First-principles data

Q: What does r2SCAN give for Hf on Ga's site next to N on O's site in beta-Ga2O3 [C2/m] (charge 0, at a 4-fold site of O and a 6-fold site of Ga, C1 symmetry, atom: the defect's N, with 3 Ga and 1 Hf as neighbours)?
A: The single-atom spring constant k_max along the stiffest direction with all other atoms clamped is 31.9 eV/Å², the on-site force constant along the intermediate principal axis (all other atoms fixed) is 19.0 eV/Å² and the minimum principal value of the onsite force-constant tensor Φii (all other atoms clamped) is 15.2 eV/Å².

Task: estimate the optB88-vdW//rev-vdW-DF2 result for H* + TiH(CH3)Cl2* → H2* + Ti(CH3)Cl2* on Al-terminated Al3Ti(110) (remark: this method puts whole depositions too far uphill).
Answer: energy change of the surface reaction, each species adsorbed on its own 0.64 eV